With PET-OMAD-S (machine-learned potential), we obtain for trigonal CdMg5S5Se (P3m1) a softest optical mode frequency at q = 0 (negative if unstable) of 31.37 1/cm. With HSE06, we obtain for tetragonal MnWB (P4/mbm) (remark: doubtful) a softest optical mode frequency at q = 0 (negative if unstable) of 115.8 1/cm. With PET-MAD-S 1.6 (machine-learned potential), we obtain for rhombohedral ordered Mg0.5Zn0.5In (R-3m) a softest optical mode frequency at q = 0 (negative if unstable) of 47.49 1/cm. Calculations on tetragonal Ti10FeCo (I4/mmm) with SevenNet-0 (machine-learned potential) yield a softest optical mode frequency at q = 0 (negative if unstable) of -33.45 1/cm.